1. Ru2CoPtAl4 [Cmmm], neutral aluminum on the ruthenium site, 32-site supercell: PBEsol density of states within about 0.4 eV of the Fermi energy 0.349 states/eV per atom, spin polarization near the Fermi level 2.12 %, total spin magnetic moment of the cell 1.667 μB, maximum local spin moment 0.544 μB
2. ZrSeTe [Cm], Cl substituting for Te (site 1 of 4), 1 in 12: HSE06+D3(BJ) density of states within about 0.4 eV of the Fermi energy 0.213 states/eV per atom
3. AuGa5Te8 [C2], neutral gallium self-interstitial, pure-element reservoirs, 56-atom supercell: SevenNet-0 (machine-learned potential) E_form 0.7 eV
4. ordered ZnS0.625Se0.375 [Pmm2], bromine replacing selenium (site 2 of 2), site fraction 1/6: r²SCAN+D3(BJ) substitutional energy 1.9 eV
5. HfMoGe [Pnma]: SevenNet-0 (machine-learned potential) heat of formation -0.6 eV atom⁻¹
6. Ca6Au5Cu [C2/m]: optB88-vdW density of states within about 0.4 eV of the Fermi energy 0.648 states/eV per atom
7. AuSn3Sb (001) surface [P2_1/c], 11.9 Å thick film: r2SCAN calculated bandgap 0.0 eV
8. La4YAu5 [P4/mmm]: PBEsol volume 25 A^3/atom
9. CoPdPt7 [Fmm2]: OFR2 net magnetization 0.4 μB per atom
10. MgCd4S3Se2 [P1], neutral magnesium on the cadmium site (next to 3 S and 1 Se), pure-element reservoirs, 30-atom supercell: SOGGA (remark: doubtful: it includes the strain energy of another functional's geometry) E_form -1.4 eV
11. CoPS (001) surface [P2_1/c], 13.3 Å thick film: HISS calculated bandgap 1.4 eV [expt.: bulk CoPS (pyrite-type derivative, tetragonal): band gap = 0.4 eV (298 K)]
12. thenardite-type Cd2SiO4 (001) surface, 11.8 Å thick film: r²SCAN+D3(BJ)-ATM E_vac − E_CBM 5.1 eV
13. In3Al2N4As (11-20) surface [R3m], 5.3 Å thick film: HSEsol (remark: doubtful: it includes the strain energy of another functional's geometry) E_surf 1.2 J m-2
14. NbVRu2 [P4/mmm], neutral niobium monovacancy, 32-site supercell: BLYP density of states within about 0.4 eV of the Fermi energy 1.022 states/eV per atom
15. Ni4AgIn [F-43m]: r2SCAN (remark: not the ground state; doubtful) density of states within about 0.4 eV of the Fermi energy 0.983 states/eV per atom
16. VNi2Ga [Fm-3m], molybdenum replacing vanadium, site fraction 1/8: PBEsol density of states within about 0.4 eV of the Fermi energy 1.028 states/eV per atom
17. Zr2Rh2InGa [Amm2]: HSEsol calculated bandgap 0.0 eV
18. SnSb2Te4 [R-3m], cadmium replacing antimony, site fraction 1/8: r2SCAN (remark: doubtful: it includes the strain energy of another functional's geometry) substitutional energy -0.5 eV
19. NaHCN2 [Pbcm]: r²SCAN+SOC calculated max. energy gap near EF 4.580 eV, calculated energy separation between the highest filled and lowest empty states 4.580 eV
20. Rb2VCl3F [Immm], (100) surface, 10.5 Å film: r2SCAN (remark: not the ground state) E_vac − E_VBM 2.8 eV
21. MgCu5 (10-10) surface [R32], 5.2 Å thick film: PBEsol WF 4.2 eV
22. OsAl, (110) film, about 11 Å thick, with Ru for the outermost Os: r2SCAN WF 4.8 eV
23. Mg4Zn3O7 [Imm2]: vdW-DF2 (remark: doubtful: it includes the strain energy of another functional's geometry) heat of formation -2.4 eV atom⁻¹
24. DyAgSn (10-10) surface [P6_3mc], 4.1 Å thick film: LDA+U WF 4.4 eV